We ran HSE06 on r2SCAN geometries on an O atom (neighbours Ga at 1.83 Å (which has 4 O), Zn at 1.90 Å (4 O), Zn at 2.09 Å (3 O); 2.58 Å from the defect) at an O vacancy with one H 2.1 Å away (charge -1; as H on metal; the missing O was bonded to 1 Ga and 2 Zn; the metals nearest to the vacant site are Ga at 1.4 Å, Zn at 1.7 Å, Zn at 1.7 Å, Zn at 2.9 Å and Ga at 3.2 Å) in a-Ga-Zn-O (cation ratio Ga:Zn = 1:5) (remark: such values missed their lab check; a learned potential made the glass; metals trap two of the electrons, and in HSE06 such forms are almost never as stable as charge +1) and found that its nuclear quadrupole coupling constant C_Q of ¹⁷O is 4.43 MHz and its asymmetry parameter of the nuclear quadrupole interaction is 0.76.
When an O atom (bonded to 3 In and 1 Zn; 2.90 Å from the defect) at interstitial H (charge -1; as H on metal; nearest metals Zn at 1.7 Å, Zn at 1.9 Å, Zn at 2.5 Å, Zn at 2.8 Å and Zn at 3.1 Å) in amorphous In-Ga-Zn oxide (In:Ga:Zn = 2:1:3) is calculated with r2SCAN meta-GGA (remark: such values missed their lab check; a learned potential made the glass; usually not the lowest form at this charge; includes a lasting rearrangement of the glass), the nuclear quadrupole coupling constant C_Q of ¹⁷O is -2.08 MHz and the asymmetry parameter of the nuclear quadrupole interaction is 0.45.
When an O atom (bonded to 2 Ga and 1 Zn; 3.78 Å from the defect) at interstitial H (charge -1; as H on metal; nearest metals Ga at 1.6 Å, Zn at 2.3 Å, Zn at 2.4 Å, Ga at 2.7 Å and Zn at 3.1 Å) in amorphous In-Ga-Zn oxide (In:Ga:Zn = 1:3:2) is calculated with HSE06 on r2SCAN geometries (remark: such values missed their lab check; a learned potential made the glass; usually not the lowest form at this charge), the nuclear quadrupole coupling constant C_Q of ¹⁷O is 5.48 MHz.
We ran r2SCAN meta-GGA on an O atom (bonded to 4 In and 1 Zn; 3.44 Å from the defect) at an O vacancy holding one H (charge +1; as H on metal; the missing O was bonded to 2 In and 1 Zn; nearest metals Zn at 1.9 Å, In at 2.2 Å, In at 2.5 Å, Zn at 3.2 Å and In at 3.2 Å) in a-In-Zn-O (cation ratio In:Zn = 5:1) (remark: such values missed their lab check; a learned potential made the glass) and found that its nuclear quadrupole coupling constant C_Q of ¹⁷O is -2.42 MHz and its asymmetry parameter of the nuclear quadrupole interaction is 0.34.
We ran LAK on r2SCAN geometries on an O atom (bonded to 2 In and 2 Zn; 3.12 Å from the defect) at an O vacancy (charge 0; the missing O was bonded to 1 In and 3 Zn; nearest metals In at 2.1 Å, Zn at 2.2 Å, Zn at 2.5 Å, Zn at 2.7 Å and Zn at 3.1 Å) in a-In-Zn-O (cation ratio In:Zn = 1:5) (remark: such values missed their lab check; a learned potential made the glass; it may ionize in a larger cell) and found that its nuclear quadrupole coupling constant C_Q of ¹⁷O is 2.65 MHz.
We ran HSE06 on r2SCAN geometries on an O atom (bonded to 3 In and 1 Zn; to 3 In without the defect; 3.94 Å from the defect) at interstitial H (charge -1; as H on metal; nearest metals In at 1.9 Å, In at 1.9 Å, In at 2.5 Å, In at 3.1 Å and In at 3.4 Å) in a-In-Zn-O (cation ratio In:Zn = 2:1) (remark: such values missed their lab check; a learned potential made the glass; the structure isn't a minimum in HSE06; usually not the lowest form at this charge; includes a lasting rearrangement of the glass) and found that its nuclear quadrupole coupling constant C_Q of ¹⁷O is 4.43 MHz.
When an O atom (bonded to 3 Ga; 3.73 Å from the defect) at an O vacancy holding two H (charge +2; as one H on metal and a hydroxyl; the missing O was bonded to 3 Ga; nearest metals Ga at 1.6 Å, Ga at 2.6 Å, Ga at 3.0 Å, Ga at 3.3 Å and Ga at 3.3 Å) in a-Ga-Zn-O (cation ratio Ga:Zn = 5:1) is calculated with LAK on r2SCAN geometries (remark: such values missed their lab check; a learned potential made the glass), the nuclear quadrupole coupling constant C_Q of ¹⁷O is 6.56 MHz.
When an O atom (bonded to 2 Ga and 2 Zn at 1.86 to 2.17 Å) in amorphous Ga-Zn oxide (Ga:Zn = 1:2) (defect-free, quenched sample 3) is calculated with HSE06 on r2SCAN geometries (remark: such values missed their lab check; a learned potential made the glass), the nuclear quadrupole coupling constant C_Q of ¹⁷O is -3.12 MHz.